First-principles data

Crystal & Symmetry & System & Theory & Remark & Result \\
\hline
hexagonal YH$_3$O$_3$(0001) surface & P6$_3$/m & 7.0-Å-thick slab & HSE12s & - & calculated minimum direct band gap 5.824 eV \\
cubic VCo & Pm$\bar{3}$m & - & DFT-PBEsol & - & mean atomic volume 11.7 Å^3/atom \\
cubic V$_3$Mo & Fm$\bar{3}$m & - & HISS & - & DOS within ~0.2 eV of E$_F$ 1.130 states/eV per atom; average Fermi velocity 5.273 10⁵ m/s \\
orthorhombic Cr$_3$Pt$_3$Au$_2$ & Cmmm & - & PET-OMat-S (machine-learned potential) & not the ground state; doubtful: the cell and its end members may not have kept one structure & mixing energy relative to Cr$_3$Pt$_5$ and Cr$_3$Au$_5$ in the Cmmm structure 50.16 meV atom⁻¹ \\
Cd2Zn2S3Se & Fmm2 & Cl substituting for S (site 2 of 2), 1 in 12 & DFT-r2SCAN & - & calculated max. energy gap near E$_F$ 1.596 eV; calculated ε(lowest unoccupied) − ε(highest occupied) 0.000 eV \\
Mg3BN3 & P63/m & (0001) surface, 11.2 Å film & r²SCAN+D4 & - & CBM depth below vacuum 2.53 eV \\
W3MoS3Se5 & P3m1 & neutral S vacancy (site 2 of 3), 36-atom cell, from the pure elements & SevenNet-l3i5+D3(BJ) (machine-learned potential) & - & defect formation energy 3.38 eV \\
rhombohedral PtCu$_3$Al & R3m & - & DFT-PBEsol & - & DOS within ~0.4 eV of E$_F$ 0.393 states/eV per atom \\
tetragonal V$_3$C$_2$ & P4/mbm & - & r²SCAN-L & - & DOS within ~0.4 eV of E$_F$ 0.520 states/eV per atom \\
tetragonal Ni$_4$Au$_3$(100) surface & I4/mmm & 5.5-Å-thick slab & DFT-PBEsol & - & DOS within ~0.2 eV of E$_F$ 1.722 states/eV per atom; DOS spin polarization near E$_F$ -75.79 %; max. atomic spin moment m$_s$ 0.708 μB \\
Ba4As & Pm-3m & - & rev-vdW-DF2 & - & ΔH$_f$ -0.47 eV/atom \\
monoclinic Fe$_4$Pt$_2$Pd$_3$(100) surface & C2/m & 8.0-Å-thick slab & DFT-PBEsol & - & magnetic moment 1.56 μB per atom \\